DFT results

We ran PBE on LiIn3 in P6_3/mmc, no. 194 (remark: doubtful) and found that its electronic DOS in a window of about ±0.2 eV centered on the Fermi energy is 0.369 states/eV per atom.
When a sheet of HfTiSe4 is calculated with PBEsol (remark: doubtful), the electronic DOS in a window of about ±0.2 eV centered on the Fermi energy is 0.180 states/eV per atom.